Calculations on the scandium indium nitride Sc5InN6 in C2/m, #12 (-1.6% biaxial strain in the (001) plane) with PET-OMAD-S (machine-learned potential) yield a volume of 11.1 Å³/atom.

Calculations on the hafnium titanium niobium nitride Hf3TiNb2N6 in C2/m, #12 with PBE yield a volume of 11.1 Å³/atom.